formula; space group; theory; density [g/cm3]; mean nearest-neighbour (NN) spacing [Å]; a-axis lattice constant [Å]; c [Å]; d_avg (Ti site to first-shell neighbours) [Å]
Ti5W2; I4/mmm; r2SCAN meta-GGA; 8.514; 2.781; 3.125; 24.24; 2.932